Simulation summary

| Formula | System | Method | Remark | Result |
|---|---|---|---|---|
| glassy Ta₃N₅ | one Ar atom, at one cell's lowest site, centred 0.3 Å from the nearest atom of the undisturbed glass, closest contact Ar to Ta 2.81 Å, at rest | r²SCAN+rVV10 | a learned potential made the glass; bonds of the glass change | harmonic wavenumber of the guest with the glass held still (highest mode) 190 cm-1; harmonic wavenumber of the guest with the glass held still (2nd highest mode) 170 cm-1; harmonic wavenumber of the guest with the glass held still (3rd highest mode) 120 cm-1 |
| glassy MgSiO₃ | one N2 molecule, at one cell's bottleneck, in a ring of 3 Mg, 3 Si and 6 O atoms, centred 1.86 Å from the nearest atom of the undisturbed glass, closest contact N to O 2.41 Å, at the transition state | r²SCAN+rVV10 | a learned potential made the glass; bonds of the glass change; one of the path's saddles is unconfirmed, so the barrier may be too low; a lower path may be missing | harmonic wavenumber of the guest with the glass held still (highest mode) 2420 cm-1; harmonic wavenumber of the guest with the glass held still (2nd highest mode) 380 cm-1; harmonic wavenumber of the guest with the glass held still (3rd highest mode) 310 cm-1; harmonic wavenumber of the guest with the glass held still (4th highest mode) 240 cm-1; harmonic wavenumber of the guest with the glass held still (5th highest mode) 210 cm-1 |
| glassy InGaZnO₄ | one N2 molecule, at one cell's bottleneck, centred 1.25 Å from the nearest atom of the undisturbed glass, closest contact N to O 2.21 Å, at the transition state | r²SCAN+rVV10 | a learned potential made the glass; bonds of the glass change; what the saddle joins is unconfirmed; the barrier is only a lower bound for its path; a lower path may be missing | harmonic wavenumber of the guest with the glass held still (highest mode) 2370 cm-1; harmonic wavenumber of the guest with the glass held still (2nd highest mode) 380 cm-1; harmonic wavenumber of the guest with the glass held still (3rd highest mode) 320 cm-1; harmonic wavenumber of the guest with the glass held still (4th highest mode) 190 cm-1; harmonic wavenumber of the guest with the glass held still (5th highest mode) 110 cm-1 |
| amorphous Y2Si2O7 | one N2 molecule, at one cell's bottleneck, in a ring of 2 Y, 3 Si and 5 O atoms, centred 1.1 Å from the nearest atom of the undisturbed glass, closest contact N to O 2.23 Å, at the transition state | r²SCAN+rVV10 | a learned potential made the glass; bonds of the glass change; a lower path may be missing | harmonic wavenumber of the guest with the glass held still (highest mode) 2440 cm-1; harmonic wavenumber of the guest with the glass held still (2nd highest mode) 420 cm-1; harmonic wavenumber of the guest with the glass held still (3rd highest mode) 390 cm-1; harmonic wavenumber of the guest with the glass held still (4th highest mode) 340 cm-1; harmonic wavenumber of the guest with the glass held still (5th highest mode) 310 cm-1 |
| glassy Ga₂O₃ | one Ne atom, at one cell's bottleneck, in a ring of 5 Ga and 5 O atoms, centred 1.47 Å from the nearest atom of the undisturbed glass, closest contact Ne to O 2.34 Å, at the transition state | r²SCAN+rVV10 | a learned potential made the glass; bonds of the glass change | harmonic wavenumber of the guest with the glass held still (highest mode) 330 cm-1; harmonic wavenumber of the guest with the glass held still (2nd highest mode) 320 cm-1 |
| silicon-rich a-SiN:H ([H] = 13 at.%, cell composition Si₅₂N₅₆H₁₆) | one N2 molecule, at one cell's lowest site, centred 2.54 Å from the nearest atom of the undisturbed glass, closest contact N to H 2.44 Å, at rest | r²SCAN+rVV10 | the glass is a bond-switching model; for the intact gas, which may also react with the glass | harmonic wavenumber of the guest with the glass held still (highest mode) 2480 cm-1; harmonic wavenumber of the guest with the glass held still (2nd highest mode) 180 cm-1; harmonic wavenumber of the guest with the glass held still (3rd highest mode) 150 cm-1; harmonic wavenumber of the guest with the glass held still (4th highest mode) 120 cm-1; harmonic wavenumber of the guest with the glass held still (5th highest mode) 90 cm-1; harmonic wavenumber of the guest with the glass held still (6th highest mode) 90 cm-1 |
| glassy GeSe | one H2O molecule, at one cell's bottleneck, centred 1.98 Å from the nearest atom of the undisturbed glass, closest contact H to Se 2.06 Å, at the transition state | r²SCAN+rVV10 | a learned potential made the glass; a lower path may be missing | harmonic wavenumber of the guest with the glass held still (7th highest mode) 310 cm-1; harmonic wavenumber of the guest with the glass held still (8th highest mode) 190 cm-1 |
| borosilicate glass with four B to 15 Si (modelled as Si30B8O72) | one triplet O2 molecule, at one cell's lowest site, centred 3.15 Å from the nearest atom of the undisturbed glass, closest contact O to O 3.18 Å, at rest | r²SCAN+rVV10 | the glass is a bond-switching model; the search can miss sites where the gas takes an electron or reacts | harmonic wavenumber of the guest with the glass held still (highest mode) 1640 cm-1; harmonic wavenumber of the guest with the glass held still (2nd highest mode) 80 cm-1; harmonic wavenumber of the guest with the glass held still (3rd highest mode) 60 cm-1; harmonic wavenumber of the guest with the glass held still (4th highest mode) 40 cm-1 |
| glassy As₂Se₃ | one CO2 molecule, at one cell's lowest site, centred 2.81 Å from the nearest atom of the undisturbed glass, closest contact O to As 3.11 Å, at rest | r²SCAN+rVV10 | a learned potential made the glass | harmonic wavenumber of the guest with the glass held still (highest mode) 2390 cm-1; harmonic wavenumber of the guest with the glass held still (2nd highest mode) 1340 cm-1; harmonic wavenumber of the guest with the glass held still (3rd highest mode) 600 cm-1; harmonic wavenumber of the guest with the glass held still (4th highest mode) 570 cm-1; harmonic wavenumber of the guest with the glass held still (5th highest mode) 150 cm-1; harmonic wavenumber of the guest with the glass held still (6th highest mode) 140 cm-1 |
| glassy HfAl₂O₅ | one Ne atom, at one cell's lowest site, centred 2.3 Å from the nearest atom of the undisturbed glass, closest contact Ne to O 2.46 Å, at rest | r²SCAN+rVV10 | a learned potential made the glass | harmonic wavenumber of the guest with the glass held still (highest mode) 240 cm-1; harmonic wavenumber of the guest with the glass held still (2nd highest mode) 210 cm-1; harmonic wavenumber of the guest with the glass held still (3rd highest mode) 180 cm-1 |
| glassy ZrSiO₄ | one H2O molecule, at one cell's bottleneck, in a ring of 2 Zr, 4 Si and 6 O atoms, centred 2.05 Å from the nearest atom of the undisturbed glass, closest contact H to O 1.90 Å, at the transition state | r²SCAN+rVV10 | a learned potential made the glass; bonds of the glass change; for the intact gas, which may also react with the glass; one of the path's saddles is unconfirmed, so the barrier may be too low; a lower path may be missing | harmonic wavenumber of the guest with the glass held still (highest mode) 3720 cm-1; harmonic wavenumber of the guest with the glass held still (2nd highest mode) 3640 cm-1; harmonic wavenumber of the guest with the glass held still (3rd highest mode) 1640 cm-1; harmonic wavenumber of the guest with the glass held still (4th highest mode) 700 cm-1; harmonic wavenumber of the guest with the glass held still (5th highest mode) 450 cm-1; harmonic wavenumber of the guest with the glass held still (6th highest mode) 410 cm-1 |
| glassy GeS₂ | one CH4 molecule, at one cell's lowest site, centred 3.77 Å from the nearest atom of the undisturbed glass, closest contact H to S 3.24 Å, at rest | r²SCAN+rVV10 | a learned potential made the glass | harmonic wavenumber of the guest with the glass held still (7th highest mode) 1310 cm-1; harmonic wavenumber of the guest with the glass held still (8th highest mode) 1300 cm-1; harmonic wavenumber of the guest with the glass held still (9th highest mode) 1300 cm-1; harmonic wavenumber of the guest with the glass held still (10th highest mode) 120 cm-1; harmonic wavenumber of the guest with the glass held still (11th highest mode) 90 cm-1 |
| SiOₓ glass (x = 1.5, simulated as Si₄₄O₆₆) | one N2 molecule, at one cell's bottleneck, in a ring of 8 Si and 6 O atoms, centred 2.07 Å from the nearest atom of the undisturbed glass, closest contact N to O 2.44 Å, at the transition state | r²SCAN+rVV10 | the glass is a bond-switching model; the top is approximate, as no saddle converged | harmonic wavenumber of the guest with the glass held still (highest mode) 2460 cm-1; harmonic wavenumber of the guest with the glass held still (2nd highest mode) 320 cm-1; harmonic wavenumber of the guest with the glass held still (3rd highest mode) 260 cm-1; harmonic wavenumber of the guest with the glass held still (4th highest mode) 240 cm-1; harmonic wavenumber of the guest with the glass held still (5th highest mode) 200 cm-1 |
| glassy Nb₂O₅ | one triplet O2 molecule, at one cell's bottleneck, in a ring of 7 Nb and 7 O atoms, centred 2.05 Å from the nearest atom of the undisturbed glass, closest contact O to O 2.31 Å, at the transition state | r²SCAN+rVV10 | a learned potential made the glass; bonds of the glass change; the search can miss sites where the gas takes an electron or reacts | harmonic wavenumber of the guest with the glass held still (highest mode) 1620 cm-1; harmonic wavenumber of the guest with the glass held still (2nd highest mode) 330 cm-1; harmonic wavenumber of the guest with the glass held still (3rd highest mode) 300 cm-1; harmonic wavenumber of the guest with the glass held still (4th highest mode) 240 cm-1; harmonic wavenumber of the guest with the glass held still (5th highest mode) 200 cm-1 |
| glassy GeSe₂ | one CH4 molecule, at one cell's lowest site, centred 3.61 Å from the nearest atom of the undisturbed glass, closest contact H to Se 3.09 Å, at rest | r²SCAN+rVV10 | a learned potential made the glass | harmonic wavenumber of the guest with the glass held still (7th highest mode) 1310 cm-1; harmonic wavenumber of the guest with the glass held still (8th highest mode) 1300 cm-1; harmonic wavenumber of the guest with the glass held still (9th highest mode) 1300 cm-1; harmonic wavenumber of the guest with the glass held still (10th highest mode) 180 cm-1; harmonic wavenumber of the guest with the glass held still (11th highest mode) 140 cm-1; harmonic wavenumber of the guest with the glass held still (12th highest mode) 120 cm-1 |
| Si₂₈B₂₄N₅₄C₈H₁₀ model of amorphous SiBCN with 8 at.% hydrogen | one Xe atom, at one cell's lowest site, centred 3 Å from the nearest atom of the undisturbed glass, closest contact Xe to H 3.03 Å, at rest | r²SCAN+rVV10 | the glass is a bond-switching model | harmonic wavenumber of the guest with the glass held still (highest mode) 90 cm-1; harmonic wavenumber of the guest with the glass held still (2nd highest mode) 60 cm-1; harmonic wavenumber of the guest with the glass held still (3rd highest mode) 40 cm-1 |
| amorphous SiOₓ with x = 1.75 (modelled as Si40O70) | one triplet O2 molecule, at one cell's lowest site, centred 3.11 Å from the nearest atom of the undisturbed glass, closest contact O to O 3.08 Å, at rest | r²SCAN+rVV10 | the glass is a bond-switching model; the search can miss sites where the gas takes an electron or reacts | harmonic wavenumber of the guest with the glass held still (highest mode) 1630 cm-1; harmonic wavenumber of the guest with the glass held still (2nd highest mode) 100 cm-1; harmonic wavenumber of the guest with the glass held still (3rd highest mode) 80 cm-1; harmonic wavenumber of the guest with the glass held still (4th highest mode) 60 cm-1; harmonic wavenumber of the guest with the glass held still (5th highest mode) 50 cm-1; harmonic wavenumber of the guest with the glass held still (6th highest mode) 40 cm-1 |
| glassy SiO₂ | one HF molecule, at one cell's bottleneck, in a ring of 9 Si and 9 O atoms, centred 2.34 Å from the nearest atom of the undisturbed glass, closest contact H to O 1.68 Å, at the transition state | r²SCAN+rVV10 | a learned potential made the glass | harmonic wavenumber of the guest with the glass held still (highest mode) 3640 cm-1; harmonic wavenumber of the guest with the glass held still (2nd highest mode) 770 cm-1; harmonic wavenumber of the guest with the glass held still (3rd highest mode) 550 cm-1; harmonic wavenumber of the guest with the glass held still (4th highest mode) 230 cm-1; harmonic wavenumber of the guest with the glass held still (5th highest mode) 130 cm-1 |
| amorphous Si₃₆O₇₅H₆ cell representing SiO₂ with one OH per six silicon atoms | one Cl2 molecule, at one cell's bottleneck, in a ring of 11 Si and 11 O atoms, centred 2.07 Å from the nearest atom of the undisturbed glass, closest contact Cl to O 2.68 Å, at the transition state | r²SCAN+rVV10 | the glass is a bond-switching model; counted from a lower form of the glass; a lower path may be missing | harmonic wavenumber of the guest with the glass held still (highest mode) 560 cm-1; harmonic wavenumber of the guest with the glass held still (2nd highest mode) 220 cm-1; harmonic wavenumber of the guest with the glass held still (3rd highest mode) 190 cm-1; harmonic wavenumber of the guest with the glass held still (4th highest mode) 160 cm-1; harmonic wavenumber of the guest with the glass held still (5th highest mode) 150 cm-1 |